Tl2CaPaSe4 in #10 was studied in r²SCAN+rVV10, where its minimum protactinium–selenium bond distance d_min equals 2.83 Å, its minimum calcium–selenium bond distance d_min equals 2.96 Å and its minimum thallium–selenium bond distance d_min equals 3.25 Å.